First-principles data

| formula | symmetry | case | functional | result |
|---|---|---|---|---|
| Mn5Co6Ge | Immm | - | r2SCAN meta-GGA | a-axis length 4.013 Å; length of lattice vector b 5.690 Å; length of lattice vector c 12.06 Å; crystal density 8.452 g/cm³; mean nearest-neighbor separation 2.457 Å; mean bond length at the Mn site for 8-fold coordination 2.460 Å |
| V2W | - | slab model of the (10-10) surface, ~11 Å thick ({211} of the parent cubic lattice) | DFT (PBEsol) | density of states within about 0.2 eV of the Fermi energy 1.307 states/eV per atom |